Calculated properties

Si2H6 adsorbed on methyl-functionalized amorphous SiO2 (model of SiOCH) with 2.8 Si-CH3/nm² and 1.4 OH/nm² (1.45 nm² surface unit cell, gas-phase pressure of 10 Pa) was studied in transition-state theory on r²SCAN+rVV10 (remark: not checked against measurements; one patch of a glass that a learned potential made; the slab may have a lower form), where its log10(equilibrium coverage) of the molecularly adsorbed species at 250 °C, as a fraction of sites and with reactions neglected equals -7.9.